DFT results

ScF3(100), fivefold site, ligand transfer F* + HBr → Br* + HF, which hands Br to a top Sc atom (originally bonded to 5 F), in-plane supercell area: 1.62 nm2 by r2SCAN+rVV10 => bond distance of the new Br–Sc bond in the final state 2.82 Å